## Cs2AgFeCl6 double perovskite
r2SCAN+rVV10 results
remark: not the ground state; doubtful: it includes the strain energy of another functional's geometry
heat of formation: -1.6 eV per atom